[hybrid DFT (HSE06)] (101)-oriented Fe5PtPd4 surface (space group P4/mmm), d_slab = 10.6 Å: calculated band gap = 0.0 eV
[DFT (r2SCAN)] Zr2Mo3Si4 (space group P21/c), (010) surface, 13.4 Å film: calculated band gap = 0.0 eV
[DFT-LDA] (11-20)-oriented Ti3Pt2NiGe3 surface (space group P3m1), d_slab = 8.2 Å (remark: doubtful: the gap is so narrow that the bands may be crossed or inverted): calculated band gap = 0.1 eV
[HSE12] BaAgBiS3 (space group P2_1/m): calculated band gap = 2.1 eV
[hybrid DFT (HSE06)] (100)-oriented PbB2Se4 surface (space group I422), d_slab = 7.4 Å: calculated band gap = 2.3 eV
[DFT (PBEsol)] (100)-oriented LaSnSe surface (space group P4/nmm), d_slab = 4.2 Å: calculated band gap = 0.0 eV
[hybrid DFT (HSE06)] (100)-oriented ZrCoBC surface (space group P4/nmm), d_slab = 5.0 Å: calculated band gap = 0.0 eV
[hybrid DFT (HSE06)] Zr2N (space group P-3m1): calculated band gap = 0.0 eV
[HSE12s] (001)-oriented NbMoSi surface (space group Pnma), d_slab = 4.0 Å: calculated band gap = 0.0 eV
[hybrid DFT (HSE06)] (10-10)-oriented Zr3RhGa5 surface (space group P-62m), d_slab = 17.2 Å: calculated band gap = 0.0 eV
[DFT (PBEsol)] BiF3 (space group Pnma): calculated band gap = 4.7 eV
[DFT-LDA] (100)-oriented Y4SiAs2Se surface (space group I-4m2), d_slab = 8.6 Å: calculated band gap = 0.0 eV
[DFT (r2SCAN)] (110)-oriented Pt2PdCu3 surface (space group P4/mmm), d_slab = 5.8 Å: calculated band gap = 0.0 eV
[DFT (PBEsol)] BaMgO2 (space group P4/nmm), (100) surface, 7.8 Å film: calculated band gap = 2.7 eV
[GLLB-SC] Sn2PtS2Se4 (space group Cm): calculated band gap = 1.2 eV
[hybrid DFT (HSE06)] (101)-oriented La2Ni2Ag surface (space group P4/mbm), d_slab = 6.8 Å: calculated band gap = 0.0 eV
[hybrid DFT (HSE06)] TiV2Si6 (space group C222): calculated band gap = 0.0 eV
[hybrid DFT (HSE06)] Na2InGaS4 (space group I-4): calculated band gap = 3.4 eV
[hybrid DFT (HSE06)] (100)-oriented ScRhPtSn surface (space group I-4m2), d_slab = 4.2 Å: calculated band gap = 0.0 eV
[DFT (r2SCAN)] TaSb (space group P2_13): calculated band gap = 0.0 eV
[vdW-DF-C09] YAuAgIn, (110)-oriented film, ~10 Å thick, outermost Ag replaced by Cd: calculated band gap = 0.0 eV
[vdW-DF] TiPt3S3Te4Se (space group Cm): calculated band gap = 0.0 eV
[HISS] (110)-oriented Y2ZnAl surface (space group Fm-3m), d_slab = 10.0 Å: calculated band gap = 0.0 eV
[evGW@r2SCAN] Ga4P3Bi (space group P-43m): calculated band gap = 0.7 eV